DFT results

Calculations on ordered In<sub>0.2</sub>Al<sub>0.8</sub>Sb (I-4m2) with TASK yield a calculated lowest direct band-gap energy E<sub>dir</sub> of 1.899 eV.
Calculations on potassium hexaiodotellurate(IV) (Fm-3m) with LDA (VWN) yield a calculated lowest direct band-gap energy E<sub>dir</sub> of 1.482 eV.
With LC-ωPBE, we obtain for AlScYN<sub>3</sub> (P3m1) (+0.8% strain applied along the [1-100] axis) a calculated lowest direct band-gap energy E<sub>dir</sub> of 7.701 eV.
Calculations on Ga3AlPAs3 (R3m) with DD-r2SCANH yield a calculated lowest direct band-gap energy E<sub>dir</sub> of 1.928 eV.
Calculations on ordered Hg<sub>0.5</sub>Zn<sub>0.5</sub>SnP<sub>2</sub> (I-4) with rev-vdW-DF2 yield a calculated lowest direct band-gap energy E<sub>dir</sub> of 0.176 eV.
Calculations on AgNb3O8 (C2/c) with HSE06 yield a calculated lowest direct band-gap energy E<sub>dir</sub> of 3.514 eV.
Calculations on Pb<sub>4</sub>GeTe<sub>5</sub> (Immm) (cell parameters taken from Pb<sub>4</sub>SnTe<sub>5</sub>) with HSE06 yield a calculated lowest direct band-gap energy E<sub>dir</sub> of 1.025 eV.
Calculations on MgGe<sub>2</sub>Zn<sub>2</sub>O<sub>5</sub> (R3m) with PBEsol yield a calculated lowest direct band-gap energy E<sub>dir</sub> of 0.694 eV.